crystal & case & method & remark & result \\
\hline
Gd-doped polar orthorhombic ZrO$_{2}$ (Pca2₁) with Gd on 12.5% of cation sites and charge-compensating vacancies on 3.12% of O sites & single-domain (111) epitaxial film at 0% in-plane biaxial strain, single Zr$_{28}$Gd$_{4}$O$_{62}$ SQS, 1 ∥ long axis, 3 ∥ polarization defined relative to the fluorite phase & r2SCAN meta-GGA & not checked against measurements; a more distorted form of the stress-free polar phase is lower; functionals disagree widely & piezoelectric constant e33 -0.80 C/m² \\
wurtzite ZnO with Li on 16.7% of the cation sites and In on 16.7% of the cation sites & stress-free, one quasi-random Zn32Li8In8O48 cell, single domain & DFT-LDA & not checked against measurements; the gap is narrow, which makes responses unsure & piezoelectric constant e33 2.13 C/m²; piezoelectric constant e31 -0.81 C/m²; piezoelectric constant e15 -0.58 C/m²; piezoelectric constant e31,f of a clamped film -2.28 C/m² \\
polar orthorhombic (Pca21) HfO2 with Gd on 6.25% of the cation sites and Ta on 6.25% of the cation sites & stress-free, one quasi-random Hf28Gd2Ta2O64 cell, single domain, axis 1 the long one and 3 along the polarization as counted from fluorite & HSE06 hybrid DFT & not checked against measurements & piezoelectric constant e33 -1.36 C/m²; piezoelectric constant e31 -2.01 C/m²; piezoelectric constant e32 -1.45 C/m²; piezoelectric constant e15 -0.31 C/m²; piezoelectric constant e24 0.58 C/m² \\
wurtzite GaN co-doped with Li (4.17% of cation sites) and Zr (8.33% of cation sites) & σ = 0, monodomain, single SQS configuration, Ga$_{42}$Zr$_{4}$Li$_{2}$N$_{48}$ & r2SCAN meta-GGA & not checked against measurements & piezoelectric constant e33 1.01 C/m²; piezoelectric constant e31 -0.44 C/m²; piezoelectric constant e15 -0.27 C/m²; piezoelectric constant e31,f of a clamped film -0.75 C/m² \\
wurtzite Al0.75Sc0.25N with Ga on 8.33% of the cation sites & (0001) film at +1% biaxial strain, one quasi-random Al32Sc12Ga4N48 cell, single domain & DFT-LDA & not checked against measurements & piezoelectric constant e33 2.69 C/m²; piezoelectric constant e31 -0.73 C/m²; piezoelectric constant e15 -0.24 C/m²; piezoelectric constant e31,f of a clamped film -2.40 C/m² \\
wurtzite Ga$_{0.75}$Sc$_{0.25}$N containing 16.7 at.% gadolinium relative to total cations & σ = 0, monodomain, single SQS configuration, Ga$_{28}$Sc$_{12}$Gd$_{8}$N$_{48}$ & HSE06 hybrid DFT & not checked against measurements & piezoelectric constant e33 2.02 C/m²; piezoelectric constant e31 -0.55 C/m²; piezoelectric constant e15 -0.26 C/m²; piezoelectric constant e31,f of a clamped film -1.75 C/m² \\
wurtzite Al$_{0.75}$Sc$_{0.25}$N co-doped with Zn (4.17% of cation sites) and Hf (4.17% of cation sites) & σ = 0, monodomain, single SQS configuration, Al$_{32}$Sc$_{12}$Hf$_{2}$Zn$_{2}$N$_{48}$ & DFT-LDA & not checked against measurements & piezoelectric constant e33 2.63 C/m²; piezoelectric constant e31 -0.78 C/m²; piezoelectric constant e15 -0.30 C/m²; piezoelectric constant e31,f of a clamped film -2.51 C/m² \\
charge-compensated wurtzite Al$_{0.83}$Sc$_{0.17}$N with 4.17% of the cation sites and 4.17% of the N sites vacant & σ = 0, monodomain, single SQS configuration, Al$_{38}$Sc$_{8}$N$_{46}$ & HSE06 hybrid DFT & - & piezoelectric constant e33 2.18 C/m²; piezoelectric constant e31 -0.72 C/m²; piezoelectric constant e15 -0.26 C/m²; piezoelectric constant e31,f of a clamped film -1.86 C/m² \\
wurtzite AlN with La on 16.7% of the cation sites & (0001) film at -1% biaxial strain, one quasi-random Al40La8N48 cell, single domain & DFT-LDA & not checked against measurements & piezoelectric constant e33 1.22 C/m²; piezoelectric constant e31 -0.70 C/m²; piezoelectric constant e15 -0.71 C/m²; piezoelectric constant e31,f of a clamped film -1.14 C/m² \\
polar orthorhombic (Pca21) HfO2 with Mg on 6.25% of the cation sites and compensating vacancies on 3.12% of the O sites & stress-free, one quasi-random Hf30Mg2O62 cell, single domain, axis 1 the long one and 3 along the polarization as counted from fluorite & HSE06 hybrid DFT & not checked against measurements & piezoelectric constant e33 -0.78 C/m²; piezoelectric constant e31 -1.12 C/m²; piezoelectric constant e32 -1.03 C/m²; piezoelectric constant e15 -0.10 C/m²; piezoelectric constant e24 0.53 C/m² \\
Hf$_{0.5}$Zr$_{0.5}$O$_{2}$ (Pca2₁) doped with Ce at 6.25% of the cation sublattice & mechanically free, single Hf$_{15}$Zr$_{15}$Ce$_{2}$O$_{64}$ SQS, monodomain, long axis as 1, polarization as 3, sign of P taken from the fluorite reference & r2SCAN meta-GGA & not checked against measurements & piezoelectric constant e33 -1.44 C/m²; piezoelectric constant e31 -1.84 C/m²; piezoelectric constant e32 -1.67 C/m²; piezoelectric constant e15 -0.26 C/m²; piezoelectric constant e24 0.67 C/m² \\
ZrO$_{2}$ (Pca2₁) doped with Ge at 6.25% of the cation sublattice & single-domain (111) epitaxial film at 0% in-plane biaxial strain, single Zr$_{30}$Ge$_{2}$O$_{64}$ SQS, 1 ∥ long axis, 3 ∥ polarization defined relative to the fluorite phase & r2SCAN meta-GGA & not checked against measurements & piezoelectric constant e33 -1.84 C/m²; piezoelectric constant e31 -2.56 C/m²; piezoelectric constant e32 -2.11 C/m²; piezoelectric constant e15 -0.48 C/m²; piezoelectric constant e24 0.98 C/m² \\
Pca2₁ ZrO$_{2}$ with 12.5% La on cation sites and 6.25% F on anion sites & mechanically free, single Zr$_{28}$La$_{4}$O$_{60}$F$_{4}$ SQS, monodomain, long axis as 1, polarization as 3, sign of P taken from the fluorite reference & r²SCAN+rVV10 & not checked against measurements & piezoelectric constant e33 -1.38 C/m²; piezoelectric constant e31 -1.55 C/m²; piezoelectric constant e32 -1.39 C/m²; piezoelectric constant e15 -0.21 C/m²; piezoelectric constant e24 0.61 C/m² \\
orthorhombic Pca2_1 Hf$_{0.5}$Zr$_{0.5}$O$_{2}$ with Y and Gd on 3.12% and 3.12% of the cation sites and compensating V_O on 1.56% of the O sites & mechanically free, single Hf$_{15}$Zr$_{15}$YGdO$_{63}$ SQS, monodomain, long axis as 1, polarization as 3, sign of P taken from the fluorite reference & r²SCAN+rVV10 & not checked against measurements & piezoelectric constant e33 -1.50 C/m²; piezoelectric constant e31 -1.34 C/m²; piezoelectric constant e32 -1.64 C/m²; piezoelectric constant e15 -0.19 C/m²; piezoelectric constant e24 0.64 C/m² \\
wurtzite GaN containing 8.33 at.% lanthanum relative to total cations & (0001) film, +1% epitaxial strain, one Ga$_{44}$La$_{4}$N$_{48}$ SQS supercell, single-domain state & DFT (PBEsol) & not checked against measurements & piezoelectric constant e33 1.05 C/m²; piezoelectric constant e31 -0.39 C/m²; piezoelectric constant e15 -0.30 C/m²; piezoelectric constant e31,f of a clamped film -0.72 C/m² \\
polar orthorhombic (Pca21) Hf0.5Zr0.5O2 with W on 12.5% of the cation sites and compensating vacancies on 6.25% of the cation sites & stress-free, one quasi-random Zr14Hf12W4O64 cell, single domain, axis 1 the long one and 3 along the polarization as counted from fluorite & DFT (PBEsol) & not checked against measurements; the polar phase is strongly distorted; functionals disagree widely & piezoelectric constant e33 -0.94 C/m² \\
wurtzite GaN co-doped with Mg (6.25% of cation sites) and Mo (2.08% of cation sites) & σ = 0, monodomain, single SQS configuration, Ga$_{44}$Mg$_{3}$MoN$_{48}$ & r2SCAN meta-GGA & not checked against measurements & piezoelectric constant e33 0.78 C/m²; piezoelectric constant e31 -0.42 C/m²; piezoelectric constant e15 -0.26 C/m²; piezoelectric constant e31,f of a clamped film -0.62 C/m² \\
o-Hf$_{0.75}$Zr$_{0.25}$O$_{2}$ (Pca2₁, polar) with 3.12% of O sites vacant and uncompensated & mechanically free, single Hf$_{24}$Zr$_{8}$O$_{62}$ SQS, monodomain, long axis as 1, polarization as 3, sign of P taken from the fluorite reference & r2SCAN meta-GGA & not checked against measurements & piezoelectric constant e33 -1.63 C/m²; piezoelectric constant e31 -1.69 C/m²; piezoelectric constant e32 -1.50 C/m²; piezoelectric constant e15 -0.26 C/m²; piezoelectric constant e24 0.64 C/m² \\
polar orthorhombic (Pca21) Hf0.5Zr0.5O2 with Ce on 6.25% of the cation sites & (001) film at -2% biaxial strain, one quasi-random Hf15Zr15Ce2O64 cell, single domain, axis 1 the long one and 3 along the polarization as counted from fluorite & DFT-LDA & not checked against measurements & piezoelectric constant e33 -1.15 C/m²; piezoelectric constant e31 -0.61 C/m²; piezoelectric constant e32 -1.62 C/m²; piezoelectric constant e15 0.06 C/m²; piezoelectric constant e24 0.90 C/m² \\
wurtzite AlN containing 33.3 at.% yttrium relative to total cations & (0001) film, +1% epitaxial strain, one Al$_{32}$Y$_{16}$N$_{48}$ SQS supercell, single-domain state & DFT (PBEsol) & not checked against measurements & piezoelectric constant e33 2.41 C/m²; piezoelectric constant e31 -0.77 C/m²; piezoelectric constant e15 -0.34 C/m²; piezoelectric constant e31,f of a clamped film -2.18 C/m² \\
polar orthorhombic (Pca21) Hf0.25Zr0.75O2 with Ba on 6.25% of the cation sites and compensating vacancies on 3.12% of the O sites & stress-free, one quasi-random Zr23Hf7Ba2O62 cell, single domain, axis 1 the long one and 3 along the polarization as counted from fluorite & DFT-LDA & not checked against measurements & piezoelectric constant e33 -1.86 C/m²; piezoelectric constant e31 -1.16 C/m²; piezoelectric constant e32 -2.01 C/m²; piezoelectric constant e15 -0.21 C/m²; piezoelectric constant e24 0.54 C/m² \\
wurtzite GaN containing 16.7 at.% lutetium relative to total cations & (0001) film, 0% epitaxial strain, one Ga$_{40}$Lu$_{8}$N$_{48}$ SQS supercell, single-domain state & DFT-LDA & not checked against measurements & piezoelectric constant e33 1.28 C/m²; piezoelectric constant e31 -0.53 C/m²; piezoelectric constant e15 -0.31 C/m²; piezoelectric constant e31,f of a clamped film -1.04 C/m² \\
wurtzite Al$_{0.75}$Sc$_{0.25}$N containing 4.17 at.% indium relative to total cations & σ = 0, monodomain, single SQS configuration, Al$_{34}$Sc$_{12}$In$_{2}$N$_{48}$ & HSE06 hybrid DFT & not checked against measurements & piezoelectric constant e33 2.13 C/m²; piezoelectric constant e31 -0.69 C/m²; piezoelectric constant e15 -0.28 C/m²; piezoelectric constant e31,f of a clamped film -1.77 C/m² \\
wurtzite Ga$_{0.75}$Sc$_{0.25}$N containing 2.08 at.% gadolinium relative to total cations & σ = 0, monodomain, single SQS configuration, Ga$_{35}$Sc$_{12}$GdN$_{48}$ & DFT-LDA & not checked against measurements & piezoelectric constant e33 1.65 C/m²; piezoelectric constant e31 -0.55 C/m²; piezoelectric constant e15 -0.31 C/m²; piezoelectric constant e31,f of a clamped film -1.35 C/m² \\